Simulation summary

transition-state theory on HSE06-D3(BJ)//r2SCAN+rVV10 gives the reaction O-WF5* + iPrOH → O-WF4(OiPr)* + HF (co-reactant's ligand exchange; following O-H* + WF6 → O-WF5* + HF; the grafted W is bonded to one O of the surface) on α-cristobalite SiO2(101) slab with 4.9 single Si–OH groups per square nanometer of surface (1.63 nm² cell) (remark: r2SCAN+rVV10 missed its lab check on barriers) a log10 of the number of barrier crossings per second per free site from the gas at 1 Torr and 100 °C of -2.2, a log10 of the number of barrier crossings per second per free site from the gas at 1 Torr and 200 °C of -1.7, a log10 of the number of barrier crossings per second per free site from the gas at 1 Torr and 300 °C of -1.3, a log10 of the number of barrier crossings per second per free site from the gas at 1 Torr and 400 °C of -1.1, a lg(k/s⁻¹) for passage over the barrier from the adsorbed state at 100 °C of -2.1 and a lg(k/s⁻¹) for passage over the barrier from the adsorbed state at 200 °C of 0.9.